{"formula": "Ni12Tm2As7", "sg": "P-6, hexagonal", "xc": "r2SCAN", "ΔEf [eV atom⁻¹]": -0.55}
{"formula": "antiperovskite AlY3C", "xc": "r2SCAN+rVV10", "ΔEf [eV atom⁻¹]": -0.54}